DFT results

the gas-phase dissociative electron attachment e⁻ + TaO2I → TaOI + O⁻ by B2GP-PLYP-D3(BJ)//ωB97X-D3(BJ) (remark: not checked against measurements; a ground state's spin is unsure) -> 0 K thermochemical threshold energy 5.77 eV